compound & symmetry & system & functional & remark & E$_{surf}$ [J/m²] \\
\hline
Hf$_2$GeSeS$_4$ & P3m1, trigonal & (0001) slab & DFT (r2SCAN) & - & 0.04 \\
Al$_6$Ru$_2$Ni$_3$ & Immm, orthorhombic & (100) slab, non-spin-polarized & DFT (r2SCAN) & - & 2.01 \\
MgNa$_2$GeO$_4$ & Pc, monoclinic & (101) slab & DFT (r2SCAN) & - & 0.98 \\
Sc2Ru4SnTe & P4/mmm & (100) surface & DFT (r2SCAN) & - & 1.76 \\
W$_7$Hf & C2/m, monoclinic & (22$\bar{1}$) slab & DFT (r2SCAN) & - & 3.21 \\
TaW3N6 & P63/mcm & (10-12) surface & DFT (r2SCAN) & - & 2.24 \\
Zn$_2$CuNi$_2$Si & P4/mmm, tetragonal & (102) slab, non-spin-polarized & DFT (r2SCAN) & - & 1.55 \\
ZnLaPO & P4/nmm, tetragonal & (114) slab & DFT (r2SCAN) & - & 0.92 \\
CeNiZn & P-62m & (11-20) surface & DFT (r2SCAN) & - & 1.21 \\
MgNbOsIr & F-43m & (110) surface & DFT (r2SCAN) & - & 2.63 \\
Sc$_4$K$_3$Te$_8$ & R$\bar{3}$m, rhombohedral & (0001) slab & r2SCAN+rVV10 & - & 0.18 \\
AuK$_2$ & P6$_3$/mmc, hexagonal & (21$\bar{3}$0) slab & r2SCAN+rVV10 & perhaps lowered by a distortion & 0.09 \\